DFT results

With PBEsol (partly with r2SCAN force constants) + T-matrix and Boltzmann transport, we obtain for Mg on Si's site in 3C-SiC (space group F-43m) (charge -2, no free-carrier scattering, 1e20 defects/cm³) (remark: the same calculation in r2SCAN missed its lab check on dopants that give free carriers; the defect's scattering is probably a little low) an average defect scattering rate of 2 THz phonons from the force-constant difference alone of 0.081 ns⁻¹, an average defect scattering rate of 3 THz phonons from the force-constant difference alone of 0.42 ns⁻¹, an average defect scattering rate of 4 THz phonons from the force-constant difference alone of 1.7 ns⁻¹, an average defect scattering rate of 6 THz phonons from the force-constant difference alone of 31 ns⁻¹, an average defect scattering rate of 8 THz phonons from the force-constant difference alone of 120 ns⁻¹ and an average defect scattering rate of 12 THz phonons from the force-constant difference alone of 60 ns⁻¹.